Computed values

Within PBE+D3(BJ), the (101) surface plane of ordered Sr0.5Ca0.5F2 in P4/mmm, #123 (6.5 Å film) is found to have an electron affinity χ of 1.23 eV.